First-principles data

compound & case & functional & remark & result \\
\hline
Mo(CO)₆ adsorbate on the (101) surface of α-cristobalite SiO₂ with a single silanol coverage of 4.9 per nm² & adsorbed as the whole molecule, 0.61 per square nanometre & ωB97M-V//r²SCAN+rVV10 & the same calculation in r2SCAN+rVV10 missed its lab check & ΔE$_{ads}$ (negative means binding) -0.58 eV \\
trimethyl(pyrrolidino)silane adsorbed on TiN(111), with a full layer of O in the places of the next N & coverage 1.08 per nm², intact & r²SCAN+rVV10 & not checked against measurements; an idealized termination; a bond of the surface opens & ΔE$_{ads}$ (negative means binding) -1.49 eV \\
Ru(EtCp)2 adsorbed on hydroxylated wurtzite ZnO(10-10), with 3.0 terminal OH, 3.0 bridging OH and 3.0 H2O per nm² & coverage 0.75 per nm², intact & r²SCAN+rVV10 & not checked against measurements & ΔE$_{ads}$ (negative means binding) -0.97 eV \\
EtI adsorbed on Si(100)-(2×1), with one Cl on each dimer atom & coverage 0.85 per nm², intact & r²SCAN+rVV10 & not checked against measurements & ΔE$_{ads}$ (negative means binding) -0.29 eV \\
HNEt2 adsorbed on amorphous HfO2 with 6.7 OH per nm² & coverage 0.84 per nm², intact & ωB97M-V//r²SCAN+rVV10 & not checked against measurements; one small patch, and a learned potential made the glass & ΔE$_{ads}$ (negative means binding) -1.52 eV \\
O$_2$ on a free-standing WSe$_2$ monolayer & coverage 0.66 per nm², intact & rev-vdW-DF2//r²SCAN+rVV10 & not checked against measurements & ΔE$_{ads}$ (negative means binding) -0.09 eV \\
MoO2(acac)2 adsorbed on Mo(111) & acac: acetylacetonate & rev-vdW-DF2 & this method missed its lab check; some starts fell apart, so it may be short-lived & binding energy to the surface (negative if bound) -6.88 eV; formation energy (reference phases: Mo(s), CH$_4$(g), H$_2$O(g), H$_2$(g)) 3.39 eV \\
CH$_3$C(CH$_2$)OH(ads) on Ir(211) & - & optB88-vdW//rev-vdW-DF2 & the same calculation in rev-vdW-DF2 missed its lab check & binding energy to the surface (negative if bound) -2.07 eV; formation energy referenced to gas-phase CH$_4$, H$_2$O and H$_2$ 1.24 eV \\
InMe3 adsorbed on bare anatase TiO2(101) & coverage 0.86 per nm², intact & rev-vdW-DF2//r²SCAN+rVV10 & not checked against measurements & ΔE$_{ads}$ (negative means binding) -0.89 eV \\
SiH2(NHtBu)2 adsorbed on amorphous Al2O3 with 7.2 F per nm² & coverage 0.45 per nm², intact & r²SCAN+rVV10 & not checked against measurements; one small patch, and a learned potential made the glass; the surface is metastable, as it has a lower form; a bond of the surface opens & ΔE$_{ads}$ (negative means binding) -1.98 eV \\
N$_2$H$_4$ adsorbed on the Ru(0001) surface with 1.9 preadsorbed EtCp ligands per nm² & 1.59 nm² cell & optB88-vdW//rev-vdW-DF2 & the same calculation in rev-vdW-DF2 missed its lab check on clean surfaces & binding energy to the surface (negative if bound) -1.07 eV \\
MoCl$_3$–MoSi$_2$(110) adsorption system (tetragonal substrate, molybdenum/silicon surface termination) & - & optB88-vdW//rev-vdW-DF2 & the same calculation in rev-vdW-DF2 missed its lab check & binding energy to the surface (negative if bound) -4.72 eV; formation energy, ΔE$_{form}$, using solid Mo, HCl gas and H$_2$ gas as references -3.93 eV \\
acetylacetone (enol) adsorbed on bare β-Si3N4(0001) & coverage 0.67 per nm², intact & CCSD(T)-corrected RPA+rSE//r²SCAN+rVV10 & not checked against measurements; the surface is metastable, as it has a lower form; at best metastable, as a reacted form is lower in r2SCAN+rVV10 & ΔE$_{ads}$ (negative means binding) -3.98 eV \\
MeCHO adsorbed on bare W(110) & coverage 0.88 per nm², intact & vdW-DF2 & the same calculation in r2SCAN+rVV10 missed its lab check & ΔE$_{ads}$ (negative means binding) -1.37 eV \\
atomic N adsorbed on GaN(0001), with NH2 on three in four of the top Ga atoms and NH3 on the rest & coverage 0.95 per nm² & RPBE-D3//r²SCAN+rVV10 & not checked against measurements; the slab has an unscreened polarization field; at best metastable, as a reacted form is lower in r2SCAN+rVV10 & ΔE$_{ads}$ (negative means binding) -0.11 eV; adsorption energy with respect to 1/2 N$_2$(g) 4.95 eV \\
MoCl$_5$ on clean monoclinic ZrO$_2$($\bar{1}$11) & coverage 0.75 per nm², intact & ωB97M-V//r²SCAN+rVV10 & not checked against measurements; at best metastable, as a reacted form is lower in r2SCAN+rVV10 & ΔE$_{ads}$ (negative means binding) -3.81 eV \\
cyclo[CH(SiH$_3$)CHCHCHCH] adsorbate on the Ni-terminated δ-Ni$_2$Si(100) facet (axes b < a < c) & - & RPBE//rev-vdW-DF2 & the same calculation in rev-vdW-DF2 missed its lab check & binding energy to the surface (negative if bound) -1.58 eV; formation energy referenced to gas-phase SiH$_4$, CH$_4$ and H$_2$ 5.09 eV \\
HCl on the silicon-terminated (021) surface of C49-phase TiSi$_2$ (lattice parameters a < c < b) & - & r²SCAN+rVV10//rev-vdW-DF2 & the same calculation in rev-vdW-DF2 missed its lab check & binding energy to the surface (negative if bound) -0.24 eV \\
SiHMe3 adsorbed on fluorinated β-Ga2O3(010), with 2.9 terminal F and 8.7 bridging F per nm² & coverage 0.73 per nm², intact & HSE06-D3//r²SCAN+rVV10 & not checked against measurements; the surface is metastable, as it has a lower form; at best metastable, as a reacted form is lower in r2SCAN+rVV10 & ΔE$_{ads}$ (negative means binding) -1.16 eV \\
bis(N,N'-diisopropylacetamidinato)cobalt adsorbed on bare Cu(111) & coverage 0.67 per nm², intact & r²SCAN+rVV10 & this method missed its lab check; partly dissociated, with a bond stretched by over 18% & ΔE$_{ads}$ (negative means binding) -1.96 eV \\